Crystal; System; Theory; Remark; Binding energy to the surface (negative if bound) [eV]; Adsorption energy penalty vs. the clean surface (positive = weaker binding) [eV]
SiF4 adsorbed on Si-terminated IrSi(011) (axes b < a < c) carrying 5.1 preadsorbed Cl per nm²; 1.57 nm² cell; rev-vdW-DF2; this method missed its lab check on clean surfaces; -0.19; 0.05